RPBE on rescaled r2SCAN geometries gives brittle cleavage along a (100) sheet of Nb solutes occupying Ti lattice sites in titanium mononitride (TiN) (Fm-3m) (Nb sheet, 2.79 per nm² or 1 per 4 primitive cells of the plane, charge-balanced cell, separation between atomic planes 2.12 Å apart, outermost atoms Ti and N on either side) (remark: not checked against measurements) a change in the relaxed work of separation per Nb atom (its segregation energy from the crystal to the new surface, negative if it embrittles) of -0.20 eV, a relative change in the relaxed work of separation (from the pure crystal's) of -4.2 % and a relaxed work of separation (both faces together) of 1.959 J/m².